At the BEEF-vdW on rescaled rev-vdW-DF2 geometries level, a single Zn-for-Al substitution 2.5 Å under the mixed Al–Sc termination of Al3Sc(111) (remark: the same calculation in rev-vdW-DF2 missed its lab check on pure metals) shows an E_f(Zn_Al) with respect to solid Zn and Al of 0.26 eV and an impurity segregation energy, E(this site) − E(same site type 4.9 Å deep) of 0.09 eV.